First-principles data

When SrAg2GeS4 [Pmn21] (-1.5% biaxial strain in the (100) plane) is calculated with HSE06 hybrid DFT, the maximum first-shell S–neighbour separation r$_{max}$ is 2.545 Å and the ε$_{zz}$ (z normal to the (100) plane) is 1.463 %. When Pd$_6$MnTa [P4/mmm] is calculated with HSE06 hybrid DFT (remark: doubtful: it includes the strain energy of another functional's geometry), the formation energy from the elements is -0.64 eV/atom.